Computed values

We ran RPBE//rev-vdW-DF2 on *CH$_{3}$CH → *CH$_{3}$C + *H over Ir(111) (remark: not checked against measurements) and found that its reaction energy at infinite separation of the adsorbed species is -0.96 eV. We ran r2SCAN+rVV10 on the reaction C5H13O3Si* + H* → C5H14O3Si at a full inhibitor layer of trimethoxy(propyl)silane (bound by Si(nPr)(OMe)3 + H* → SiC5H13O2* + CH4O; 1.6 per nm²) on amorphous Ta2O5 with 4.7 OH per nm² (1.27 nm² cell) (remark: this method missed its lab check on layers' densities and losses; one patch of a glass that a learned potential made; other bonds change too; the slab has a lower form) and found that its E$_{rxn}$, adsorbed final state is 0.53 eV, its reaction energy after desorption of the gaseous product is 2.38 eV and its energy cost of desorbing the volatile by-product is 1.84 eV. We ran rev-vdW-DF2 on the bond scission step c-[C(CCH)CCHCHCHCH]* → c-[C(C)CCHCHCHCH]* + CH* on Mo(110) (remark: not checked against measurements) and found that its reaction energy at infinite separation of the adsorbed species is -0.04 eV. We ran RPBE//r2SCAN+rVV10 on the reaction H2 → H* + H* on clean Ru(10-10) surface (0.92 nm² periodic slab model) (remark: not checked against measurements; its electronic state is in doubt; r2SCAN+rVV10's magnetism here may be an artefact) and found that its final-state energy with products adsorbed, relative to reactants at infinite separation is -0.83 eV. When the reaction Al(CH3)2Cl* + RuCl2(CO)3* → Al(CH3)2Cl2* + RuCl(CO)3* on Al-terminated RuAl(100) is calculated with RPBE//rev-vdW-DF2 (remark: this method puts whole depositions too far uphill), the reaction energy at infinite separation of the adsorbed species is -0.14 eV. When the reaction O-H* + Mo(PhEt)2 → O-Mo(PhEt)(PhEt·H)* (Mo(PhEt)2 = bis(ethylbenzene)molybdenum) at a full inhibitor layer of bis(dimethylamino)dimethylsilane (bound by SiMe2(NMe2)2 + H* → SiC4H12N* + C2H7N; 2.1 per nm²), less one molecule per cell, on amorphous SiO2 with 4.1 OH per nm² (1.45 nm² cell) is calculated with r2SCAN+rVV10 (remark: not checked against measurements; one patch of a glass that a learned potential made; the reference layer relaxed to a lower form; the slab has a lower form), the final-state energy with products adsorbed, relative to reactants at infinite separation is -0.13 eV. We ran optB88-vdW//rev-vdW-DF2 on the reaction Al(C2H5)3Cl* + TaCl4* → Al(C2H5)2Cl* + Ta(C2H5)Cl4* on Al-terminated Al3Ta(110) (remark: this method puts whole depositions too far uphill; the program warned about an electronic state) and found that its reaction energy at infinite separation of the adsorbed species is 0.38 eV. When *CF$_{3}$C(O)CC(O)O → *CF$_{3}$C(O)CCO + *O over Cu(111) is calculated with RPBE//rev-vdW-DF2 (remark: not checked against measurements), the reaction energy at infinite separation of the adsorbed species is -0.05 eV. When I atom transfer from adsorbed SiBrI$_{2}$ to the Si-terminated C54-TiSi$_{2}$(111) surface, leaving SiBrI* is calculated with optB88-vdW//rev-vdW-DF2 (remark: not checked against measurements), the reaction energy at infinite separation of the adsorbed species is -0.15 eV. When the reaction BCl3(g) → BCl2* + Cl* (dissociative adsorption) at two neighbouring rebonded atoms at a step's foot (bare Si and bare Si) on otherwise hydrogen-terminated Si(001) 2x1 surface with rebonded SB-type steps (4.73 nm² simulation cell) is calculated with ωB97M-V//r2SCAN+rVV10 (remark: not checked against measurements), the energy of the product relative to the separated reactants is -3.01 eV. We ran r2SCAN+rVV10//rev-vdW-DF2 on Al(N(CH$_{3}$)$_{2}$)Br$_{2}$* → Al(N(CH$_{3}$)$_{2}$)Br* + Br* on the Al-terminated γ-TiAl(110) surface (remark: this method puts whole depositions too far uphill; the slab's lower magnetic state isn't used) and found that its reaction energy at infinite separation of the adsorbed species is 0.14 eV. We ran r2SCAN+rVV10//rev-vdW-DF2 on the reaction AlH(CH3)2Cl* + Ir(CO)3* → Ir(CH3)(CO)3* + AlH(CH3)Cl* on Al/Ir-terminated IrAl(110) (remark: this method puts whole depositions too far uphill; a bond is so stretched that an adsorbate may be little more than its pieces) and found that its reaction energy at infinite separation of the adsorbed species is -0.19 eV. When *SiI$_{3}$OH → *SiI$_{2}$OH + *I on Mo$_{3}$Si(110) (Si-terminated) is calculated with r2SCAN+rVV10//rev-vdW-DF2 (remark: not checked against measurements), the reaction energy at infinite separation of the adsorbed species is -0.49 eV. When *CH$_{3}$CH$_{2}$CH$_{2}$ → *CH$_{3}$CHCH$_{2}$ + *H on TaSi$_{2}$(10-12) (Si-terminated) is calculated with optB88-vdW//rev-vdW-DF2 (remark: not checked against measurements), the reaction energy at infinite separation of the adsorbed species is 0.31 eV. We ran rev-vdW-DF2 on the reaction CH3N(CH2)NH2* → CH3N(CH)NH2* + H* on Co(0001) (remark: not checked against measurements) and found that its reaction energy at infinite separation of the adsorbed species is -0.12 eV. We ran r2SCAN+rVV10//rev-vdW-DF2 on CH$_{3}$CCHCCH$_{2}$* → CH$_{2}$CCHCCH$_{2}$* + H* on Al/Ni-terminated NiAl(110) (remark: not checked against measurements) and found that its reaction energy at infinite separation of the adsorbed species is 0.03 eV. We ran r2SCAN+rVV10//rev-vdW-DF2 on *CH$_{3}$N(CH$_{2}$)CH$_{2}$CN(CH$_{3}$)CH$_{3}$ → *CH$_{3}$N(CH)CH$_{2}$CN(CH$_{3}$)CH$_{3}$ + *H over Ni(111) (remark: not checked against measurements) and found that its reaction energy at infinite separation of the adsorbed species is 0.04 eV. When the reaction Al(iPr-amd)Cl* → AlCl* + iPr-amd* on Al/Co-terminated CoAl(110) (iPr-amd: N,N'-diisopropylacetamidinate) is calculated with r2SCAN+rVV10//rev-vdW-DF2 (remark: this method puts whole depositions too far uphill; the program warned about an electronic state; the slab's lower magnetic state isn't used), the reaction energy at infinite separation of the adsorbed species is 0.19 eV. When the reaction CH3NCH2* → CH3NCH* + H* on Si-terminated IrSi(011) (axes b < a < c) is calculated with r2SCAN+rVV10//rev-vdW-DF2 (remark: not checked against measurements), the reaction energy at infinite separation of the adsorbed species is -0.41 eV. When the CHCHCHC* fragmentation step giving CHCHC* + CH* on an Al$_{3}$Sc(111) slab with an Al/Sc mixed termination is calculated with RPBE//rev-vdW-DF2 (remark: not checked against measurements), the reaction energy at infinite separation of the adsorbed species is 0.71 eV. We ran optB88-vdW//rev-vdW-DF2 on the reaction Ti(CH3CH(CH3)O)2N* → Ti(CH3CH(CH3)O)2* + N* on N/Ti-terminated TiN(100) (remark: this method puts whole depositions too far uphill) and found that its reaction energy at infinite separation of the adsorbed species is 2.61 eV. We ran r2SCAN+rVV10//rev-vdW-DF2 on the dissociation step *CHNH → *CH + *NH on the (110) facet of W (remark: not checked against measurements) and found that its reaction energy at infinite separation of the adsorbed species is -1.49 eV. When the reaction Si-N + NH3 → Si-NH2 + H-N of one molecule with one Si-N bond in amorphous Hf$_{2}$Si$_{2}$O$_{5}$N$_{2}$ network (3-bond average, typical sites) is calculated with rev-vdW-DF2 on r2SCAN+rVV10 geometries (remark: the same calculation in r2SCAN+rVV10 missed its lab check on reaction energies; a learned potential made the glass; the search is unsure in glasses with a metal; at some sites the attacked bond doesn't fully break), the reaction energy ΔE referenced to the isolated molecule and the bare glass, negative if favorable is 1.17 eV. We ran rev-vdW-DF2 on NH$_{2}$* + NH* formation from NH$_{2}$NH* on the (10-11) plane of ε-TaN with a terminating N layer (remark: not checked against measurements) and found that its reaction energy at infinite separation of the adsorbed species is -2.94 eV. We ran r2SCAN+rVV10 on the reaction Zn-O + H2O → Zn-OH + H-O of one molecule with one Zn-O bond in amorphous InGaZnO4 (at one 1.98 Å bond picked as typical, with the attacked Zn bonded to 4 O, and the leaving O to 3 Zn and 1 In at angles of 86°, 109° and 114° to the bond) (remark: this method missed its lab check on reaction energies; a learned potential made the glass; other bonds change too; the search is unsure in glasses with a metal; the molecule falls apart with no barrier; includes a lasting rearrangement of the glass) and found that its reaction energy ΔE referenced to the isolated molecule and the bare glass, negative if favorable is 0.69 eV. We ran r2SCAN+rVV10//rev-vdW-DF2 on the reaction SiCH3* + H* → CH4* + Si* on Si-terminated hexagonal MoSi2(10-11) (remark: not checked against measurements) and found that its reaction energy at infinite separation of the adsorbed species is 0.54 eV. When the reaction cyclo[CH(O)CH2CH2CHCHCH]* → chd* + O* on Rh(111) (chd: 1,3-cyclohexadiene) is calculated with r2SCAN+rVV10//rev-vdW-DF2 (remark: not checked against measurements; the slab's lower magnetic state isn't used), the reaction energy at infinite separation of the adsorbed species is -0.51 eV. When the reaction Mo(N(CH3)2)* + H* → Mo* + HN(CH3)2* on Si-terminated Mo5Si3(110) is calculated with RPBE//rev-vdW-DF2 (remark: this method puts whole depositions too far uphill), the reaction energy at infinite separation of the adsorbed species is 1.39 eV. We ran r2SCAN+rVV10//rev-vdW-DF2 on *SiClN(CH$_{3}$)$_{2}$ → *SiN(CH$_{3}$)$_{2}$ + *Cl on NiSi$_{2}$(111) (Si-terminated) (remark: not checked against measurements) and found that its reaction energy at infinite separation of the adsorbed species is -0.17 eV. We ran optB88-vdW//rev-vdW-DF2 on the reaction cyclo[CH(SiH)CHCHCHCH]* → cyclo[CH(Si)CHCHCHCH]* + H* on Si-terminated ZrSi2(021) (axes c < a < b) (remark: not checked against measurements) and found that its reaction energy at infinite separation of the adsorbed species is -0.47 eV. We ran PBE0-D3(BJ) on r2SCAN+rVV10 geometries on the reaction P=O + HF → P(F)-OH of one molecule with one P=O bond in BPSG oxide with atomic ratios B/Si = 3/14 and P/Si = 2/14 (simulation cell Si$_{28}$B$_{6}$P$_{4}$O$_{75}$) (single site picked for low TS energy, d(P=O) = 1.45 Å, attacked P coordination 4 O, double-bond O coordination 1 P) (remark: the same calculation in r2SCAN+rVV10 missed its lab check on reaction energies; the glass is a bond-switching model) and found that its reaction energy ΔE referenced to the isolated molecule and the bare glass, negative if favorable is 0.13 eV. When the reaction N-H* + WCl5 → N-WCl4* + HCl at a full inhibitor layer of acetic acid (bound by AcOH + NH2* → C2H3O2* + NH3; 4.3 per nm²), less one molecule per cell, on amorphous Si3N4 with 4.3 NH2 and 4.3 NH per nm² (1.16 nm² cell) is calculated with HSE06-D3(BJ)//r2SCAN+rVV10 (remark: not checked against measurements; its edge-sharing tetrahedra may be unusually reactive; one patch of a glass that a learned potential made; the slab has a lower form), the overall energy change of reaction from isolated reactants to isolated products is -0.83 eV.